{"formula": "TiAl2Si2", "sg": "P-3m1", "xc": "PET-MAD-S 1.6 (machine-learned potential)", "remark": "without LO-TO splitting", "maximum zone-center phonon frequency (no LO-TO splitting) [1/cm]": 397}